Calculated properties

With HSE06, we obtain for an In atom (bonded to 2 O at 2.06 to 2.32 Å and 2 P at 2.52 to 2.55 Å; 2.6 Å from the defect's centre; 0.8 Å into the InP from the interface) at interstitial H (charge +1; at the interface) in a stack of HfO2/In-terminated InP(001) (remark: one small model of the interface) an intrinsic-atomic-orbital (IAO) charge of In (ground state) of 0.74 e.
With HSE06, we obtain for an In atom (bonded to 5 O at 2.05 to 2.16 Å; 3.0 Å from the defect's centre; 1.3 Å into the amorphous InGaZnO4 from the interface) at an O vacancy with added H (charge +1; 0.1 Å into the amorphous SiO2 from the interface) in a stack of a-SiO2/a-InGaZnO4 stack (model 2) (remark: one small model of the interface; includes a wider rearrangement of the stack) an intrinsic-atomic-orbital (IAO) charge of In (ground state) of 1.29 e.
Calculations on an In atom (bonded to 4 O at 2.06 to 2.17 Å; 2.6 Å from the defect's centre; 3.0 Å into the amorphous In2O3 from the interface) at an O vacancy with 2 N in place of 2 O beside it (charge +2; 0.6 Å into the amorphous In2O3 from the interface) in a stack of amorphous In2O3 capped with amorphous HfO2 with HSE06 (remark: one small model of the interface; includes a wider rearrangement of the stack) yield an intrinsic-atomic-orbital (IAO) charge of In (ground state) of 1.21 e.
With HSE06, we obtain for an In atom (bonded to 5 O at 2.05 to 2.26 Å; 2.3 Å from the defect's centre; 1.3 Å into the amorphous InGa3Zn2O8 from the interface) at an O vacancy with added 2 F (charge 0; 0.3 Å into the amorphous HfO2 from the interface) in a stack of amorphous InGa3Zn2O8 capped with amorphous HfO2 (remark: one small model of the interface) an intrinsic-atomic-orbital (IAO) charge of In (ground state) of 1.24 e.